DFT results

Q: What does PBEsol+D3(BJ) give for cubic CdAg3 (space group Pm-3m) (remark: doubtful: it includes the strain energy of another functional's geometry)?
A: The formation enthalpy is -0.02 eV per atom.

Task: estimate the MACE-MPA-0 (machine-learned potential) result for monoclinic ScInO3 (space group P2/m).
Answer: bulk modulus B 50 GPa